Computed values

## (Mg, Si)-codoped w-Al0.67Sc0.33N with Mg on 4.17% and Si on 4.17% of cation sites, zero external stress, random alloy modelled by one Al28Sc16Si2Mg2N48 SQS, no domain walls
r²SCAN+rVV10 results
clamped-ion term e33^(0): -0.52 C/m2
e33^int: 2.99 C/m2
clamped-ion component C33 of the elastic tensor: 364 GPa

## polar o-Hf0.5Zr0.5O2 with 6.25% of the cations replaced by Ti, (001) film, 0% biaxial strain, Hf15Zr15Ti2O64 SQS cell, homogeneous polarization switching via the tetragonal phase
r²SCAN+rVV10 results
V‡ per cation site: 33.35 Å^3
computed band-gap energy (at the transition state): 3.64 eV

## a-SiO2 with a surface OH coverage of 4.1 per nm², reaction [C4H12NSi]* + Ru(dmbd)(CO)3 → [C4H12NSi]Ru(dmbd)(CO)2* + CO (Ru(dmbd)(CO)3 = tricarbonyl(2,3-dimethylbutadiene)ruthenium) at a full inhibitor layer of bis(dimethylamino)dimethylsilane (bound by SiMe2(NMe2)2 + H* → SiC4H12N* + C2H7N; 2.1 per nm²), slab cell with a surface area of 1.45 nm²
optB88-vdW//r²SCAN+rVV10 results
remark: not checked against measurements; an unconfirmed saddle; one patch of a glass that a learned potential made; the slab has a lower form
transition-state energy relative to the separated reactants: 0.84 eV
activation energy Ea referenced to the adsorbed state: 1.86 eV

## equilibrium [SbF3(OH)]⁻(aq) + H2O ⇌ [SbF3(OH)2]²⁻(aq) + H⁺(aq)
ωB97M-V/SMD//B3LYP-D4 with 12 explicit outer waters plus a DLPNO-CCSD(T) correction found without them results
remark: the same calculation in ωB97M-V/SMD missed its lab check; the method's mean absolute error on like measurements is 1.9 log units
acid dissociation constant (pKa) at 25 °C: 10.7